Computed values

WPt2 (space group Immm)
functional: LAK
near-Fermi-level density of states (DOS, window half-width ≈ 0.2 eV): 0.536 states/eV per atom
average vF: 5.772 10⁵ m/s

Ti₃RuCN (space group No. 44)
functional: MACE-MPA-0 (machine-learned potential)
remark: without LO-TO splitting
highest Γ-point phonon frequency: 527 cm^-1

TaRu₅Si₄ (space group No. 123)
functional: r²SCAN
V/N: 13.0 Å³/atom

NaSbSe₂ (space group No. 166)
functional: v2-sregTM
computed smallest direct gap: 1.116 eV
observed: NaSbSe2 (Fm-3m): band gap = 1.3 eV (298 K, approximate)